DFT results

crystal, symmetry, system, theory, electron affinity [eV]
BaZnO₂, Pna2₁, "(010) slab, 3.7 Å thick film", r2SCAN+D3(BJ), 1.1
MgZn₃S₃Se, P3m1, "(11-20) slab, 5.8 Å thick film", MS1, 3.1